DFT results

compound  space group  functional  G_H [GPa]  isotropic Young's modulus in the Voigt–Reuss–Hill (VRH) scheme [GPa]  C11 [GPa]  C12 [GPa]  C13 [GPa]  C33 [GPa]
ordered Cd₀.₂Zn₀.₈S₀.₂Se₀.₈  R3m  Stillinger-Weber (force field)  30.71  79.88  109.1  46.38  43.57  115.5